DFT results

Crystal & Space group & System & Functional & Minimum principal value of the onsite force-constant tensor Φii of the potassium atom [eV/Å²] & Intermediate principal value of the onsite force-constant tensor Φii of the potassium atom [eV/Å²] & on-site force constant of K along the stiffest direction [eV/Å²] \\
\hline
4H-SiC & P63mc & K on C's site, 4H polytype, hexagonal (h) C site, charge +1, 2 unpaired electrons & DFT (r2SCAN) & 6.1 & 6.2 & 6.3 \\